Computed values

With r2SCAN, we obtain for the (001) surface plane of BiNbO4 (bismuth niobate) in I41/a (film thickness 8.4 Å) an ionization energy of 7.3 eV.
With N12, we obtain for the Au_Hg defect (site 3 of 3) in Hg3Zn3SeTe5 in Pm (1/6 substitution) (remark: doubtful) a total magnetic moment per cell of 0.381 Bohr magnetons and a maximum spin magnetic moment on a single atom of 0.046 Bohr magnetons.
Calculations on Nb2CuC MAX phase with PET-OMat-S (machine-learned potential) yield a single-crystal elastic constant C44 of 53.11 GPa, a Hill-averaged Poisson ratio of 0.326, a polycrystalline longitudinal sound velocity of 5.658 km s⁻¹, a shear sound speed (polycrystalline) of 2.876 km s⁻¹ and a Debye temperature from elastic constants of 396.0 K.
Calculations on Sn2O3 (tin sesquioxide) in R-3 with r2SCAN+rVV10 yield an energy at which optical absorption first reaches 10 per micrometre of 3.194 eV, a 589 nm reflectivity of 15.31 %, a real refractive index (589 nm) of 2.286, an optical constant k at λ = 589 nm of 0.000, a real refractive index (193 nm) of 1.705 and an optical constant k at λ = 193 nm of 0.735.
With r2SCAN, we obtain for the O_i[0] defect in SrRh2O6 in P-31m (27-atom supercell) (remark: doubtful) a DOS near E_F (about ±0.4 eV) of 0.369 states/eV per atom, a spin polarisation of the electronic states near the Fermi level of -46.14 % and a total magnetic moment per cell of 11.99 Bohr magnetons.
With HSE06, we obtain for the Vac_Cu[0] defect in MgCu2Zn4 in I4/mmm (28-atom supercell) a DOS near E_F (about ±0.4 eV) of 0.260 states/eV per atom.
With MGGAC, we obtain for the (10-10) surface plane of MgFe2 in P63/mmc (film thickness 12.4 Å) a magnetization M of 1.8 Bohr magnetons per atom.
With SOGGA, we obtain for the Ta_Co defect in B2 cobalt aluminide in Pm-3m (1/16 substitution) a DOS near E_F (about ±0.4 eV) of 0.588 states/eV per atom, a spin polarisation of the electronic states near the Fermi level of 14.12 %, a total magnetic moment per cell of 3.793 Bohr magnetons and a maximum spin magnetic moment on a single atom of 0.477 Bohr magnetons.
With HSE06, we obtain for TiSi3O8 in Immm (remark: doubtful: it includes the strain energy of another functional's geometry) a ΔE_mix vs. P42/mnm TiO2 and P42/mnm SiO2 of 71.56 meV atom⁻¹.
With HSE06+D3(BJ), we obtain for the Te_i[0] defect in ordered HfSe1.75Te0.25 in P3m1 (36-atom supercell, referenced to the pure elements) (remark: doubtful: it includes the strain energy of another functional's geometry) a defect formation energy of 1.8 eV.
Calculations on the (101) surface plane of CaZr4Zn5 in P4/mmm (film thickness 9.9 Å) with r2SCAN yield an E_vac − E_F of 3.7 eV.
With PBEsol+DMFT, we obtain for TiVN in P3m1 a largest screened d-shell local moment in the paramagnetic phase of 0.197 Bohr magnetons and a max. instantaneous d moment of 1.857 Bohr magnetons.
With HSEsol, we obtain for the Au_Pt defect (next to 3 Ca, 4 Pt, 3 Sn and 1 Y) in CaYPt4Sn2 in P-6m2 (1/16 substitution) a DOS near E_F (about ±0.4 eV) of 0.381 states/eV per atom.
Calculations on MgNiO3 in Pnma with SevenNet-0 (machine-learned potential) yield a Hill shear modulus of 42.51 GPa, a Young's modulus E in the Hill approximation of 112.7 GPa, a Hill-averaged Poisson ratio of 0.326, a polycrystalline longitudinal sound velocity of 5.970 km s⁻¹, a shear sound speed (polycrystalline) of 3.036 km s⁻¹ and a Debye temperature from elastic constants of 479.4 K.
Calculations on La3PAs2 in Immm with SevenNet-l3i5 (machine-learned potential) yield a bulk elastic modulus of 68 GPa.
Calculations on a sheet of Ca2HgBr6 in C2/m (4 layers) with r2SCAN+D3(BJ) yield an average nearest-neighbour interatomic distance of 2.862 Å, a thickness d from the bottommost to the topmost atom of 22.15 Å and an average spacing between adjacent layers of 6.304 Å.